First-principles data

## Li2NbF6 (P-31m), (10-11) surface, 12.5 Å film
PBEsol results
work function: 3.87 eV

## Ta4Al5 (1 1 0) surface (I4/mmm), t_film = 12.5 Å
r2SCAN+SOC results
work function: 4.53 eV

## ScFeAl2 (1 1 0) surface (P4/mmm), t_film = 4.1 Å
PBEsol results
work function: 4.00 eV

## TiPtAu (1 1 0) surface (I4mm), t_film = 11.8 Å
PBEsol results
work function: 4.85 eV

## Ba3Ge4 (0 1 0) surface (Immm), t_film = 12.4 Å
PBEsol results
work function: 3.26 eV

## SnBiSbTe4, Pb_Bi defect in a sheet, site fraction 1/4
SG4 results
work function: 4.91 eV

## Sr2MgAg (1 1 0) surface (P4/mmm), t_film = 8.3 Å
r²SCAN results
work function: 2.57 eV

## Pb5Se2Te3 (1 0 0) surface (I4/mmm), t_film = 6.7 Å
LDA results
work function: 4.50 eV

## Sc3In2Te6 (C2/m), (110) surface, 17.8 Å film
HSE06 results
work function: 4.80 eV

## Pd3Se2 (1 0 0) surface (Cmcm), t_film = 7.1 Å
r²SCAN results
work function: 5.02 eV

## AuSn5P4 (1 0 0) surface (I4/mmm), t_film = 7.8 Å
HSE06 results
work function: 4.68 eV

## TiNiCu2 (P21/m), (010) surface, 7.5 Å film
PBEsol results
work function: 4.20 eV

## BaCa3Pd (1 0 0) surface (I4mm), t_film = 11.4 Å
SCAN+rVV10 results
work function: 2.65 eV

## Ti4C2SSe (P-6m2), (11-20) surface, 8.0 Å film
r²SCAN results
work function: 3.93 eV

## SrPtIn (10-10) surface (P-62m), t_film = 13.1 Å
SOGGA results
work function: 2.55 eV

## PtNb2S6, neutral V_Nb defect in a sheet, 27 atoms per supercell
WC results
work function: 5.20 eV

## HfAuN, film with its surfaces parallel to the (010) planes, thickness: approx. 10 Å, indexing: ordered cell, substitution: Cu for outermost Au
TM results
work function: 3.53 eV

## MnFe4 (0 1 0) surface (Fmmm), t_film = 7.8 Å
PBEsol results
remark: doubtful
work function: 4.93 eV

## CePd2Si2 (I4/mmm), (100) surface, 4.1 Å film
PBEsol+SOC results
work function: 4.13 eV

## Mg4In5Ga (1 1 0) surface (P4/mmm), t_film = 9.1 Å
HSE06 results
work function: 4.01 eV

## SrPdMnGe2 (1 0 0) surface (I-4m2), t_film = 8.5 Å
r²SCAN results
work function: 3.88 eV

## ZrInSb2 (0 1 0) surface (Amm2), t_film = 4.0 Å
AM05 results
work function: 4.45 eV

## TiV2Mn (0 1 0) surface (Immm), t_film = 12.4 Å
r²SCAN results
work function: 4.65 eV

## V2In (1 1 0) surface (I4/mmm), t_film = 4.5 Å
optB88-vdW results
work function: 4.69 eV

## FeRh4Si2 (0001) surface (R-3m), t_film = 13.3 Å
SOGGA results
work function: 4.37 eV

## Ca3Mg2In3 (Immm), (010) surface, 7.4 Å film
r2SCAN+D3(BJ)-ATM results
work function: 3.29 eV

## CaRuNiGa2 (1 0 0) surface (I-4m2), t_film = 6.2 Å
PBEsol results
work function: 4.01 eV

## Ti3Fe4Ga (1 1 0) surface (P4/mmm), t_film = 4.1 Å
PBEsol results
remark: doubtful
work function: 4.32 eV

## Sc3As2S (10-10) surface (P-3m1), t_film = 6.5 Å
r²SCAN results
work function: 3.74 eV

## Sc3Se, (001) film, about 8 Å thick, with Al for the outermost Sc
r²SCAN results
work function: 4.03 eV

## SrMg2Zn2 (I4/mmm), (100) surface, 13.3 Å film
optB88-vdW results
work function: 3.49 eV

## Sc4AgZn5 (1 1 0) surface (P4/mmm), t_film = 9.3 Å
HSEsol results
work function: 3.92 eV